Calculated properties

a free-standing (111) slab of monoclinic (P21/c) Hf0.5Zr0.5O2 with 8 cation layers (Hf/Zr in alternate layers, double-sided adsorption, 4 H2O per side, cell area 49 Å²) was studied in one-shot HSE06 on r²SCAN+rVV10 orbitals and geometries (remark: not checked against measurements; sensitive to the arrangement of H; the k-mesh can miss a band edge), where its electron affinity (from the bulk band edge, face with the higher vacuum level) equals 1.72 eV and its electron affinity (from the bulk band edge, face with the lower vacuum level) equals 1.59 eV.
Within HSE06 on r²SCAN+rVV10 geometries, a free-standing (111) slab of monoclinic (P21/c) ZrO2 with 2 cation layers (4 O replaced by 2 F apiece on each surface per 49 Å² cell) (remark: not checked against measurements; the k-mesh can miss a band edge) is found to have an electron affinity (from the bulk band edge, mean of both faces) of 5.68 eV.
Within one-shot HSE06 on r²SCAN+rVV10 orbitals and geometries, a substrate-free HfO2 film with a thickness of 6 cation layers, cut parallel to the (001) plane of the polar Pca21 crystal (bulk polarization along c, 1×2 supercell, OH⁻ on the positive termination and H⁺ on the negative one, each at a coverage of 1 per 52 Å² cell) (remark: not checked against measurements; sensitive to the arrangement of H; the k-mesh can miss a band edge) is found to have an electron affinity (from the bulk band edge, polarization's positive face) of 2.65 eV and an electron affinity (from the bulk band edge, polarization's negative face) of 1.90 eV.